{"compound": "Cd3UO6 (cadmium uranium oxide)", "space_group": "P21/c, monoclinic", "system": "neutral V_O, μ_O at the O-rich limit", "method": "r²SCAN", "defect formation energy [eV]": 3.59}
{"compound": "CuAlO(AsO4)", "space_group": "P21/c", "system": "(11-1) surface", "method": "r²SCAN", "surface energy [J/m²]": 0.97}
{"compound": "intermetallic FePd7", "space_group": "I4/mmm, tetragonal", "system": "(114) surface, slab: large", "method": "learned potential, on a structure that it relaxed and DFT didn't", "adsorption energy of CO by a learned potential, on a structure that it relaxed and DFT didn't [eV]": -1.685}
{"compound": "Pr3GaO6 (praseodymium gallium oxide)", "space_group": "Cmc21, orthorhombic", "method": "HSE06 with spin-orbit coupling where it matters, at 300 K", "remark": "without spin-orbit coupling", "density-of-states mass of the electrons in HSE06 [mₑ]": 0.47}